Computed values

Task: estimate the r2SCAN result for a Zn dopant on a Si site (Zn(Si)) in Mn5Si3-type Si₃Zr₅ in #193 (substituted fraction x = 1/12) (remark: doubtful).
Answer: substitution energy E_sub 1.7 eV

Task: estimate the PBEsol result for a Ru dopant on a Ge site (Ru(Ge)) in hexagonal Fe₃Ge (substituted fraction x = 1/6) (remark: doubtful).
Answer: substitution energy E_sub 1.3 eV

Q: What does HSE06 give for a Ge dopant on an Al site (Ge(Al)) (site 1 of 2) in Al₃N₇Sc₄ in #12 (substituted fraction x = 1/9) (remark: doubtful: it includes the strain energy of another functional's geometry)?
A: The substitution energy E_sub is 4.0 eV.

Task: estimate the PET-OMAD-S (machine-learned potential) result for Pb substituting for Ga (next to 12 Ga) in HfGa7 in Fm-3m (1 in 28).
Answer: substitution energy E_sub 0.7 eV

Task: estimate the PBEsol result for an In dopant on a Ge site (In(Ge)) (12-fold site) in Ge₇V₁₀ in #162 (substituted fraction x = 1/14).
Answer: substitution energy E_sub 1.8 eV

Q: What does PBEsol give for a Se dopant on a N site (Se(N)) (site 3 of 4) in C₂Hf₃N₄Ti₃ in #99 (substituted fraction x = 1/16) (remark: doubtful)?
A: The substitution energy E_sub is 3.4 eV.

Task: estimate the SCAN+rVV10 result for a Pb dopant on a Ga site (Pb(Ga)) in Ca₃GaO in #221 (substituted fraction x = 1/7) (remark: doubtful: it includes the strain energy of another functional's geometry).
Answer: substitution energy E_sub -1.4 eV

Task: estimate the r2SCAN result for Sn substituting for Al in TiMn2Al in Fm-3m (1 in 8) (remark: doubtful).
Answer: substitution energy E_sub 0.4 eV

Q: What does MS0 give for Zr substituting for La (next to 12 La) in La5Au in P4/mmm (1 in 20)?
A: The substitution energy E_sub is 0.4 eV.

Q: What does rVV10 give for a P dopant on a S site (P(S)) (site 2 of 4) in Bi₄S₇Sn in #164 (substituted fraction x = 1/21) (remark: doubtful)?
A: The substitution energy E_sub is 1.7 eV.

Q: What does PET-MAD-S 1.6 (machine-learned potential) give for a Mo dopant on a Zr site (Mo(Zr)) (15-fold site) in MgNZr₃ in #63 (substituted fraction x = 1/18)?
A: The substitution energy E_sub is 1.5 eV.

Q: What does PBEsol give for Sr substituting for Ba in BaCoSO in P21/m (1 in 8)?
A: The substitution energy E_sub is 0.1 eV.

Q: What does MACE-MPA-0 (machine-learned potential) give for a Ga dopant on a Hg site (Ga(Hg)) (site 1 of 2) in AgBHg₂Se₄ in #82 (substituted fraction x = 1/8)?
A: The substitution energy E_sub is -0.7 eV.

Task: estimate the PBEsol result for a Ga dopant on a Co site (Ga(Co)) (site 2 of 2) in Al₆Co₂Ni₃Rh in #38 (substituted fraction x = 1/4).
Answer: substitution energy E_sub 1.8 eV

Task: estimate the r²SCAN+rVV10 result for P substituting for Se (6-fold site) in SrCaMnSe3 in Cmcm (1 in 18) (remark: not the ground state; doubtful: it includes the strain energy of another functional's geometry).
Answer: substitution energy E_sub 2.0 eV

Q: What does HSE06+D3(BJ) give for a Rh dopant on a Te site (Rh(Te)) in InSiTe₃ in #162 (substituted fraction x = 1/18) (remark: doubtful: it includes the strain energy of another functional's geometry)?
A: The substitution energy E_sub is 1.5 eV.

Q: What does HSE06 give for a Pb dopant on an In site (Pb(In)) in GaIn₂P₂Sb in #119 (substituted fraction x = 1/10) (remark: doubtful: it includes the strain energy of another functional's geometry)?
A: The substitution energy E_sub is 1.6 eV.

Q: What does r²SCAN-L give for Sb substituting for Ge (3-fold site) in Hf2Ge3SiN8 in Cm (1 in 6) (remark: doubtful: it includes the strain energy of another functional's geometry)?
A: The substitution energy E_sub is 1.8 eV.

Task: estimate the HSE06 result for an In dopant on a Sn site (In(Sn)) in HfMg₄O₈Sn in #216 (substituted fraction x = 1/4) (remark: doubtful: it includes the strain energy of another functional's geometry).
Answer: substitution energy E_sub 2.5 eV

Q: What does PBEsol give for Si substituting for Pt in L12 TiPt3 in Pm-3m (1 in 24)?
A: The substitution energy E_sub is 1.4 eV.

Q: What does SevenNet-0 (machine-learned potential) give for As substituting for S (site 2 of 3) in AlPS3Se in P1 (1 in 18)?
A: The substitution energy E_sub is 1.3 eV.

Q: What does r²SCAN+D3(BJ)+SOC give for an In dopant on a Hg site (In(Hg)) (site 1 of 3) in Cd₃Hg₃S₅Se in #1 (substituted fraction x = 1/9) (remark: doubtful: it includes the strain energy of another functional's geometry)?
A: The substitution energy E_sub is -0.6 eV.

Q: What does PBEsol give for a Se dopant on a Te site (Se(Te)) in Pd₆SnTe₂ in #157 (substituted fraction x = 1/12)?
A: The substitution energy E_sub is 0.1 eV.

Q: What does r2SCAN give for a Pd dopant on a Ru site (Pd(Ru)) (site 1 of 2) in Al₆CoRh₂Ru₃ in #12 (substituted fraction x = 1/6)?
A: The substitution energy E_sub is -0.6 eV.

Q: What does BEEF-vdW give for a Li dopant on a Mn site (Li(Mn)) (next to 4 Co and 4 Mn) in AlCoMn₂ in #216 (substituted fraction x = 1/16) (remark: doubtful)?
A: The substitution energy E_sub is -0.1 eV.

Task: estimate the r²SCAN+SOC result for a Sb dopant on a Sn site (Sb(Sn)) in Au₂Cu₂Sn in #127 (substituted fraction x = 1/6) (remark: doubtful: it includes the strain energy of another functional's geometry).
Answer: substitution energy E_sub 0.3 eV

Q: What does PET-OMat-S (machine-learned potential) give for S substituting for P in PuP in Fm-3m (1 in 16)?
A: The substitution energy E_sub is -1.4 eV.

Task: estimate the r²SCAN+D3(BJ)-ATM result for a Sb dopant on a Bi site (Sb(Bi)) in Bi₂O₁₂S₃ in #15 (substituted fraction x = 1/4) (remark: doubtful: the cell isn't fully relaxed).
Answer: substitution energy E_sub 0.9 eV

Q: What does r2SCAN give for a Sb dopant on an As site (Sb(As)) (3-fold site) in As₃AuCa₂Zn₂ in #194 (substituted fraction x = 1/18)?
A: The substitution energy E_sub is 0.7 eV.

Q: What does PBEsol give for an As dopant on a Se site (As(Se)) (site 2 of 3) in Cd₃Se₂Te in #43 (substituted fraction x = 1/8)?
A: The substitution energy E_sub is 1.8 eV.

Task: estimate the PET-OMat-S (machine-learned potential) result for a Cr dopant on a vanadium site (Cr(V)) (6-fold site) in Mo₂STe₇V₂ in #156 (substituted fraction x = 1/6) (remark: doubtful: it includes the strain energy of another functional's geometry).
Answer: substitution energy E_sub 0.5 eV

Q: What does r2SCAN give for Rh substituting for Ge in alpha-GeTe in R3m (1 in 16)?
A: The substitution energy E_sub is 0.5 eV.